First-principles data

Si(100)-(2×1) passivated with one Cl per dimer atom (two per dimer), etch step (*Ge)2SiCl2 + Cl2(g) → (*Ge)SiCl3 + *GeCl (Cl2 breaking the Si-Ge back bond; once the site has reacted with 1 Cl2; Ge in place of two of the site's Si neighbours), 1.18 nm^2 surface supercell by transition-state theory on rev-vdW-DF2//r2SCAN+rVV10 (remark: r2SCAN+rVV10 missed its lab check on barriers; a lower path may exist; includes the strain of a crowded layer) -> log10 of the rate per empty site in s⁻¹ for gas-phase reactant at 1 Torr crossing the barrier at 25 °C -4.2, log10 of the rate per empty site in s⁻¹ for gas-phase reactant at 1 Torr crossing the barrier at 250 °C -1.4, log10 of the rate per empty site in s⁻¹ for gas-phase reactant at 1 Torr crossing the barrier at 600 °C 0.2, log10 of the first-order rate constant in s⁻¹ for reaction of the adsorbed reactant at 25 °C 3.1, log10 of the first-order rate constant in s⁻¹ for reaction of the adsorbed reactant at 250 °C 6.6
α-cristobalite SiO$_2$(101) terminated by 4.9 non-geminal single silanol groups per nm², reaction O-GaEt2* + NH3 → O-GaEt(NH2)* + C2H6 (co-reactant's ligand exchange; following O-H* + GaEt3 → O-GaEt2* + C2H6; the grafted Ga is bonded to one O and one OH of the surface), periodic surface cell, 1.63 nm² by transition-state theory on ωB97M-V//r2SCAN+rVV10 (remark: r2SCAN+rVV10 missed its lab check on barriers) -> base-10 logarithm of the per-site rate (s⁻¹, per free site) of barrier crossing from the gas at 1 Torr and 200 °C -2.6, base-10 logarithm of the per-site rate (s⁻¹, per free site) of barrier crossing from the gas at 1 Torr and 300 °C -1.9, base-10 logarithm of the per-site rate (s⁻¹, per free site) of barrier crossing from the gas at 1 Torr and 400 °C -1.3, log₁₀ of the first-order rate constant for reaction from the adsorbed state, in s⁻¹, at 100 °C -5.1, log₁₀ of the first-order rate constant for reaction from the adsorbed state, in s⁻¹, at 200 °C -1.5, log₁₀ of the first-order rate constant for reaction from the adsorbed state, in s⁻¹, at 300 °C 0.8
Cl-covered Si(001)-2×1, reaction H(g) + Cl* → HCl(g) (abstraction by a radical) at a surface Ge atom next to Si, 2.36 nm² cell by transition-state theory on HSE06-D3(BJ)//r2SCAN+rVV10 with a CCSD(T) cluster correction (remark: r2SCAN+rVV10 missed its lab check on barriers) -> base-10 logarithm of the per-site rate (s⁻¹, per free site) of barrier crossing from the gas at 1 Torr and 400 °C 4.2, base-10 logarithm of the per-site rate (s⁻¹, per free site) of barrier crossing from the gas at 1 Torr and 600 °C 4.7, base-10 logarithm of the per-site rate (s⁻¹, per free site) of barrier crossing from the gas at 1 Torr and 800 °C 5.0, base-10 logarithm of the per-site rate (s⁻¹, per free site) of barrier crossing from the gas at 1 Torr and 1000 °C 5.2
clean strained-Ge (001) surface (2×1, −3.0% in-plane strain), reaction SiH2Cl2(g) → SiHCl2* + H* (dissociative adsorption) at the two atoms of one dimer (bare Ge and bare Ge), periodic surface cell, 2.41 nm² by transition-state theory on r2SCAN+rVV10 (remark: this method missed its lab check on barriers) -> base-10 logarithm of the per-site rate (s⁻¹, per free site) of barrier crossing from the gas at 1 Torr and 300 °C -0.2, base-10 logarithm of the per-site rate (s⁻¹, per free site) of barrier crossing from the gas at 1 Torr and 400 °C 0.0, base-10 logarithm of the per-site rate (s⁻¹, per free site) of barrier crossing from the gas at 1 Torr and 500 °C 0.2, log₁₀ of the first-order rate constant for reaction from the adsorbed state, in s⁻¹, at 300 °C 7.1, log₁₀ of the first-order rate constant for reaction from the adsorbed state, in s⁻¹, at 400 °C 7.8, log₁₀ of the first-order rate constant for reaction from the adsorbed state, in s⁻¹, at 500 °C 8.3